According to r2SCAN+D3(BJ), a (0001) slab of rhodium oxide (Rh2O3) (space group R-3c) (14.0 Å thick film) has a γ_surf of 1.86 J/m^2.

According to DFT-LDA, a (001) slab of hafnium oxide (HfO2) (space group Pbca) (10.2 Å thick film) (remark: doubtful: it includes the strain energy of another functional's geometry) has a γ_surf of 1.92 J/m^2.